First-principles data

Task: estimate the r²SCAN result for the (0 0 1) face of epsilon-tricopper antimonide (terminated by Sb over Cu).
Answer: work function 4.56 eV